Simulation summary

Within r²SCAN, an N dangling bond plus added H (two Si back-bonds) near the Si3N4/GaN polar-face interfaces (Si3N4/GaN interface #1 (Ga-polar, (0001)), 3.3 Å on the amorphous Si3N4 side) (remark: one site in one model; this method missed its lab check) is found to have a N-H bond length (charge state 0) of 1.012 Å, a harmonic N-H stretch wavenumber (charge state 0) of 3518 cm-1, an anharmonic N-H stretch wavenumber (charge state 0) of 3350 cm-1, a harmonic N-D stretch wavenumber (charge state 0) of 2571 cm-1 and an anharmonic N-D stretch wavenumber (charge state 0) of 2481 cm-1. the reaction Ir(cod)(Cp)* → Ir(cyclo[CCHCHCHCH])(cod)* + H* on Ir(111) precovered with 1.2 (Cp) per nm² (1.61 nm² cell, cod: 1,5-cyclooctadiene) was studied in optB88-vdW//rev-vdW-DF2 (remark: the same calculation in rev-vdW-DF2 missed its lab check on clean surfaces' barriers), where its activation barrier from the adsorbed reactant equals 0.36 eV. A surface Mo atom (bonded to 10 Mo, and to N of the adsorbate; 0.1 Å above the adsorbate-free surface's top heavy atom) beside intact adsorbed SiH3(NEt2) on bare Mo(110) (coverage 0.89 per nm²) was studied in RPBE ΔSCF on r2SCAN+rVV10 geometries (remark: its lab check passed, but had no case like this; at best metastable, as a reacted form is lower), where its core-level Mo 3d5/2 binding energy (from the Fermi level, calibrated to one measured line) equals 227.81 eV and its core-level Mo 3d5/2 binding-energy shift (relative to the substrate's own line) equals -0.08 eV. The (Ga_Zr–Ge_Zr) defect complex in m-zirconia (charge 0, spin 1/2, about C1 symmetry, nucleus: Zr with 7 O at 2.02 to 2.37 Å, 2.37 Å from the atom with the most spin) was studied in r2SCAN on HSE06 geometries (remark: a lower, rearranged state exists; the isotropic part lacks core polarization; in a test radical the isotropic part was over 25% off the all-electron value), where its axial ⁹¹Zr hyperfine coupling b (A∥ = a + 2b) equals -2.20 MHz. The (B_Si–Ga_Si) defect complex in 4H-silicon carbide in P63mc (energetically preferred configuration in each charge state) was studied in HSE06 (remark: not checked against measurements), where its relaxation volume (charge 0) equals -1.2 Å³, its slope of the formation energy with tensile biaxial strain in the (001) plane (charge 0) equals 75 meV/%, its slope of the formation energy with tensile strain under uniaxial stress along [100] (charge 0, minimum over orientations) equals -9 meV/% and its slope of the formation energy with tensile strain under uniaxial stress along [100] (charge 0, maximum over orientations) equals 90 meV/%. Within r2SCAN+rVV10 with PBEsol's Born charges and ε∞, the 8-formula-unit BaTiO3 perovskite supercell with 1 Mg substituted for Ti and 2 La for Ba (lowest-energy configuration found, relaxed at zero stress, space group Cm, pseudocubic axes a ≤ b ≤ c, single domain, clamped, 0 K) (remark: this method missed its lab check; functionals disagree on whether it's polar; the cell is polar, so this may be a frozen ferroelectric's response) is found to have a lowest principal static permittivity of 41.6, a middle principal static permittivity of 64.9 and a highest principal static permittivity of 306. interstitial oxygen in low-density amorphous InGaZnO4 (4.75 g/cm³) was studied in r²SCAN (remark: a learned potential made the glass; not checked against measurements; it may sooner change its charge at most sites; a lower hop is often missed), where its standard deviation over sites of the lowest single-hop barrier (charge 0, the O-O bond passes to another pair of O) equals 0.14 eV. a shorted capacitor of wurtzite Al0.75Y0.25N (0001) between Zr-ended ZrB2(0001) electrodes (8 cation planes thick, ordered alloy with zigzag chains of the rarer cation, AlB2-type ZrB2 strained to fit the film, abrupt single-domain model) was studied in TASK on r2SCAN+rVV10 geometries (remark: the same calculation in HSE06 missed its lab check; the electrode is strained by up to 5.6%; carriers spilled into the film in r2SCAN+rVV10, so barriers and fields reflect a pinned band edge, not the interface), where its electron barrier (interface that the polarization points away from) equals -0.32 eV, its electron barrier (interface that the polarization points toward) equals 2.25 eV, its hole barrier (interface that the polarization points away from) equals 4.61 eV and its hole barrier (interface that the polarization points toward) equals 2.04 eV. Within PBEsol at r2SCAN's lattice, Zr on Y's site next to interstitial O in cubic Y2O3 in Ia-3 (charge -1, C1 symmetry) is found to have a bond length O-Zr (at the defect) of 2.060 Å. interstitial Sb in amorphous BN with sp²-hybridized bonding (charge state q = 0, lowest-energy site per supercell, averaged over supercells) was studied in r²SCAN (remark: not checked against measurements; the glass is a bond-switching model; the guest binds to a flaw of the glass in some cells; the glass settled further in some cells), where its solution energy (against bulk Sb) equals 1.05 eV and its solution energy (against a free Sb atom) equals -1.49 eV. Within a mean-field microkinetic model on rev-vdW-DF2 (worse than guessing on published processes), thermal ALD of CuAl on Al/Cu-terminated η2-CuAl(001) (axes b < c < a) from [Cu(iPr-amd)]2, then Al(CH3)3, then H2 (doses: 10 Pa for 2 s then 100 Pa for 10 s then 100 Pa for 10 s, with 5 s purges, iPr-amd: N,N'-diisopropylacetamidinate) (remark: this model missed its lab check; growth from the precursor alone may be false; the precursor already loosens a ligand as it lands; the model has no sink for the precursor's carbon, so any that stays limits growth; saturation is unsure, as dense layers rebuild the surface; self-limited growth, off the film's composition, with solid C favoured) is found to have a net Al growth per cycle (400 °C) of 3.8 atoms/nm² and a net Cu growth per cycle (400 °C) of 1.9 atoms/nm². Within r2SCAN with semicore states, an O atom (bonded to 1 Ga and 2 Zn at 1.84 to 1.94 Å) in non-crystalline Ga-Zn oxide of metal composition Ga:Zn = 1:1 (pristine structure from quench run 8) (remark: such values missed their lab check; a learned potential made the glass) is found to have a quadrupole coupling C_Q of ¹⁷O of 4.10 MHz. Within r²SCAN, NbAl3 (niobium trialuminide) in I4/mmm (TiAl3-type (D022) structure, pulled in tension along [001] under a constant hydrostatic pressure of 8 GPa, other stresses allowed to relax, with stress and strain zeroed at the pressurized state) (remark: past the first instability in r2SCAN) is found to have a transverse strain (along [100], at 20% tensile strain) of -1.8 %, a transverse strain (along [100], at 22.5% tensile strain) of -2.0 %, a transverse strain (along [100], at 25% tensile strain) of -2.1 %, a transverse strain (along [100], at 27.5% tensile strain) of -2.3 %, a transverse strain (along [100], at 30% tensile strain) of -2.4 % and a transverse strain (along [100], at 32.5% tensile strain) of -2.5 %. The reaction O(surface) + 2 HF(g) → 2 F(surface) + H2O(g) on initially bare (1-102) surface of α-Al2O3 after O → 2 F exchange at 0.8 O sites per nm² (periodic surface cell, 1.22 nm² in area) was studied in rev-vdW-DF2//r2SCAN+rVV10 (remark: not checked against measurements), where its mean reaction energy (from zero up to this coverage) equals -1.98 eV. Within r2SCAN-D4/SMD//B3LYP-D4, hydrolytic cleavage of the silicon–oxygen bond of the SiO2 model compound Si(OSiH3)F2-OSiH3 by H3O⁺ in aqueous acid (extra explicit waters: 6, etchant: 1 M, mechanism: associative) (remark: this method missed its lab check; probably too high, as the hydronium must stay beside the bond) is found to have a Gibbs energy of the third intermediate relative to the separated reactants (adduct, 25 °C) of 49.0 kJ/mol, a Gibbs energy of the fourth transition state relative to the separated reactants (Si-O breaks, 25 °C) of 52.3 kJ/mol and a Gibbs energy of the product complex relative to the separated reactants (25 °C) of 34.2 kJ/mol. oxygen vacancy near the a-ZrO2/a-Al2O3 interface (0.6 Å into the amorphous ZrO2 from interface 1, total charge 0, reaction: the O vacancy + H2 → 2 H on its cations) was studied in RPBE (remark: one path at one site in one model; the H2 is bound to the site; an end point may not be fully relaxed; the start is hardly a minimum; not checked against measurements), where its reaction energy (final less initial state) equals -0.96 eV. The band of the bend of OH bonded to Si and Sn (one mode per cell) at the reacting site before the step Sn-O-H* + HfCl4 → Sn-O-HfCl3* + HCl (earlier: SnCl4 binds at O-H and loses Cl as HCl, then H2O replaces the grafted group's Cl with OH, releasing HCl (three times)) on hydroxylated α-cristobalite SiO2(101) (single silanols, 4.9 OH/nm²) (computational cell 1.6 nm² in area) was studied in rev-vdW-DF2 (remark: such values missed their lab check in r2SCAN+rVV10), where its harmonic wavenumber equals 991 cm-1. Within r²SCAN, an additional Au atom in organosilicate glass (SiCOH) with a 25% fraction of CH2 bridging groups (charge state q = 0, lowest-energy site per supercell, averaged over supercells) (remark: the glass is a bond-switching model) is found to have a Bader charge of Au of -0.15 e and a net spin moment of 1 μB. Randomly distributed Mg_Si substitutional defects in NiSi (nickel monosilicide) in Pnma (concentration 12% on the silicon sublattice, 6.2 per 100 sites overall) was studied in GGA-PBEsol (remark: a cell changed shape, which a film might not allow), where its density of states at the Fermi level equals 0.24 states/(eV atom). Within r2SCAN+rVV10, the TiN/o-Hf0.5Zr0.5O2/TiN stack in short circuit ((001)-oriented Pca2_1 film, Ti-terminated (111) electrodes) (8 cation planes thick, ordered alloy, rock-salt TiN strained to fit the film, abrupt single-domain model, polarization counted from cubic fluorite, with Hf in place of all the outermost cations at its top interface, polarized away from the top interface, at the interface that the polarization points toward) (remark: not checked against measurements; the film became distorted at an interface; the film reconstructed here) is found to have a distance from the film's outermost cations to the electrode's first plane of 2.63 Å, a buckling of the electrode's first plane of 0.19 Å, a Bader charge of the nearer half of the electrode of 5.91 e/nm², a mean Bader charge of the film's outermost O of -1.41 e and a greatest height of the film's O beyond its outermost cations of 1.53 Å. monolayer PtSSe on monolayer GaS, Se-Pt-S from the bottom, in AbbA AcB stacking (stacking listed bottom to top, anions in uppercase, layers strained to a common in-plane lattice constant) was studied in optB86b-vdW (remark: not checked against measurements), where its electrostatic potential step (vacuum above minus below) equals -785.8 mV. Within LAK on r2SCAN geometries, an In atom (bonded to 6 O; 3.62 Å from the defect) at interstitial H (charge +1; as a hydroxyl; nearest metals Zn at 2.4 Å, In at 2.7 Å, In at 2.8 Å, In at 3.0 Å and In at 3.5 Å) in amorphous In-Zn oxide (In:Zn = 5:1) (remark: such values missed their lab check, which had only other elements; a learned potential made the glass; the sign means little, as η is near 1) is found to have a quadrupole coupling C_Q of ¹¹⁵In of -95 MHz. An O atom (bonded to 4 Zn at 1.93 to 2.00 Å) in non-crystalline In-Zn oxide of metal composition In:Zn = 1:2 (pristine structure from quench run 3) was studied in r2SCAN with semicore states (remark: such values missed their lab check; a learned potential made the glass; the sign means little, as η is near 1), where its quadrupole coupling C_Q of ¹⁷O equals 1.99 MHz. Within HISS, interstitial carbon close to the interface of nitridated SiO2 on the polar faces of 4H-SiC (1.8 Å into the amorphous SiO2 from interface 1, the Si face, (0001), of 4H-SiC against nitrided SiO2, bonded to 1 C + 1 H at charge +2, bonded to 1 C + 2 Si at charge -2) (remark: one site in one model; its rebonding leaves an atom further out short of a bond; the defect moves or rebonds away from this site; not converged with the cell's size; the same calculation in HSE06 missed its lab check) is found to have an effective correlation energy U (charge +1) of -0.16 eV. the P63mc phase of ZnO incorporating 2.6×10²¹ Ge atoms per cm³ in place of 6.25% of its Zn atoms (neutral-dopant supercell, cell held at the pristine r2SCAN lattice, mirror-only site symmetry, spin-orbit coupling omitted) was studied in TASK on r2SCAN geometries (remark: not checked against measurements), where its shift on doping of the lowest level into which the valence band edge splits equals -0.189 eV, its spectral weight of the lowest level into which the valence band edge splits equals 18 %, its shift on doping of the second-lowest level into which the valence band edge splits equals -0.050 eV, its spectral weight of the second-lowest level into which the valence band edge splits equals 36 %, its shift on doping of the third-lowest level into which the valence band edge splits equals 0.010 eV and its spectral weight of the third-lowest level into which the valence band edge splits equals 12 %. Within HSE06+rVV10 on r2SCAN+rVV10 geometries, one gold atom on an unsupported 1H-MoTe2 monolayer with a pair of tellurium vacancies stacked directly above one another in the two faces (remark: the same calculation in r2SCAN+rVV10 missed its lab check; at its deepest site the atom has taken the place of one Mo, which it pushed off) is found to have a binding energy (at its deepest site, against the free atom, positive if bound) of 3.54 eV and an energy relative to an adatom on the pristine sheet (at its deepest site) of -2.29 eV. Within GGA-PBEsol, Co replacing Sc at the Σ = 11 (113)[1-10] symmetrical tilt grain boundary in Cu3Au-type Al3Sc (0.9 solute atoms/nm²) (remark: the functionals differ on the solute's moment) is found to have a magnetic moment of the Co solute of 0.00 μB. SiH3SiH2 on the Si-terminated (112) surface of tetragonal WSi2 bearing 4.8 CH3 species per nm² (slab area 1.24 × 10⁻¹⁴ cm² per cell) was studied in rev-vdW-DF2 (remark: the layer rearranges into a higher form than its reference, and a lower one may exist), where its net Bader charge on the adsorbate equals -0.38 e, its work function change on adsorption equals 0.08 eV and its highest harmonic wavenumber of the adsorbate equals 2186 cm-1. Ir_Ti in tetragonal strontium titanate (net spin moment: 1 μB for charge 0, 0 μB for charge -1) was studied in HSE06 + one-dimensional multiphonon theory (remark: the carrier changes its orbital on the way; depends on the cell's size; may include a distortion of the host itself; from an extrapolated curve; other routes probably dominate; such values missed their lab check badly, and real capture can be far faster), where its direct multiphonon capture cross-section at 300 K (hole capture at charge -1) equals 8.5e-19 cm², its direct multiphonon capture cross-section at 150 K (hole capture at charge -1) equals 6.8e-19 cm², its direct multiphonon capture cross-section at 450 K (hole capture at charge -1) equals 1.6e-18 cm², its direct multiphonon capture coefficient at 300 K (hole capture at charge -1) equals 5.5e-12 cm³/s and its activation energy of the capture cross-section near 300 K (hole capture at charge -1) equals 0.03 eV. SiCl3 adsorbed on Si-terminated Mo3Si(110) precovered with 5.9 Si per nm² (1.35 nm² cell) was studied in RPBE//rev-vdW-DF2 (remark: the same calculation in rev-vdW-DF2 missed its lab check on clean surfaces), where its formation energy (against HCl(g), SiH4(g) and H2(g)) equals -1.62 eV and its change in adsorption energy from the clean surface (positive if weaker) equals 0.94 eV. Zr on Ta's site in amorphous Ta50N32O18 (mean over sites) was studied in RPBE on r2SCAN geometries (remark: not checked against measurements; a learned potential made the glass; sites were chosen for an easy hop of the host's atom), where its binding energy to a neighbouring Ta vacancy (positive if they attract) equals 0.30 eV, its barrier to hop into a neighbouring Ta vacancy equals 0.80 eV and its activation energy of the vacancy hop relative to Ta's own (barrier difference less binding) equals -0.96 eV. Within ωB97M-V//ωB97X-D3(BJ), the dissociation of an isolated PH2(NiPr2) molecule into PH(NiPr2) and H⁻ upon capture of a free electron (remark: not checked against measurements) is found to have a thermochemical threshold energy at 0 K of 2.32 eV.